Computed values

We ran a learned potential (on structures that it relaxed and DFT didn't) on ZnNi₉O₁₀ [No. 2] (ion: O, by: vacancy, directions: 1) and found that its MLIP migration energy for vacancy-mediated O diffusion along the most favorable pathway is 3.04 eV. We ran a learned potential (on structures that it relaxed and DFT didn't) on Sc₆ReO₁₂ [No. 148] (ion: O, by: vacancy, directions: 1) and found that its MLIP migration energy for vacancy-mediated O diffusion along the most favorable pathway is 1.09 eV. We ran a learned potential (on structures that it relaxed and DFT didn't) on Mg₃NiO₄ [No. 221] (ion: O, by: vacancy, directions: 1) and found that its MLIP migration energy for vacancy-mediated O diffusion along the most favorable pathway is 2.35 eV.